Calculated properties

CsHf₁₀RhZn₃Bi₄ [P4mm] was studied in r2SCAN+rVV10, where its bulk modulus B equals 61 GPa.
MgNi₂P₂ [I4/mmm] was studied in r2SCAN meta-GGA, where its bulk modulus B equals 145 GPa.
Within r2SCAN meta-GGA, ZrAg₃ [I4/mmm] is found to have a bulk modulus B of 118 GPa.
Ca₂TiO₄ [Pbam] was studied in r2SCAN meta-GGA, where its bulk modulus B equals 143 GPa.
LuBi₂ScO₈ [C2/c] was studied in r2SCAN meta-GGA, where its bulk modulus B equals 123 GPa.
Bi2MgO6 [P-31m] was studied in r2SCAN meta-GGA, where its bulk modulus B equals 109 GPa.
Within r2SCAN+rVV10, Cd(OH)F [P3̄m1] is found to have a bulk modulus B of 49 GPa.
Within r2SCAN+rVV10, K₆Ba₂SrTe₆ [R3̄] is found to have a bulk modulus B of 21 GPa.
Within r2SCAN meta-GGA, CoNi₃Si₄ [P2₁/m] is found to have a bulk modulus B of 190 GPa.
LiVO3 [C2/c] was studied in r2SCAN meta-GGA, where its bulk modulus B equals 20 GPa.
TlPt₂S₃ [P3̄m1] was studied in r2SCAN+rVV10, where its bulk modulus B equals 43 GPa.
Ta₄WSi₃ [I4/mcm] was studied in r2SCAN meta-GGA, where its bulk modulus B equals 240 GPa.